Task: estimate the revPBE+D3(BJ) result for a 2D sheet of GeC (uniaxially strained by +1.6% along a shortest lattice vector).
Answer: electron affinity 2.61 eV

Task: estimate the MS2 result for a sheet of GeSSe (remark: doubtful).
Answer: electron affinity 5.43 eV

Task: estimate the GGA-PBE result for a 2D sheet of MoWS4 (biaxially strained in plane by -1.5%).
Answer: electron affinity 4.00 eV

Task: estimate the RPBE result for a 2D sheet of GeSb2Te4 (uniaxially strained by +2% along a shortest lattice vector, transverse dimensions unchanged).
Answer: electron affinity 3.93 eV